Q: What does r²SCAN+rVV10 give for the cesium rubidium copper arsenide CsRb2Cu3As2 (space group R-3m)?
A: The elastic constant (C11) is 42.3 GPa, the elastic constant (C12) is 14.8 GPa, the elastic constant (C13) is 20.7 GPa, the elastic constant (C33) is 47.1 GPa, the elastic constant (C44) is 16.7 GPa and the elastic constant (C14) is -8.0 GPa.

Task: estimate the r²SCAN result for Dy2OS2 (space group Pnma).
Answer: field gradient Vzz (O) -0.76 ×10²¹ V/m², field gradient's asymmetry (O) 0.41, quadrupole coupling size (O) 0.472 MHz and highest NQR line (O) 0.137 MHz

Q: What does r²SCAN give for the barium yttrium hafnium oxide Ba2YHfO6 (space group Fm-3m)?
A: The states at Fermi level with spin-orbit coupling is 0.54 per eV per atom.

Q: What does r²SCAN give for ZrNb2Tc3 (space group P4/mmm)?
A: The energy of formation is -0.4 eV/atom.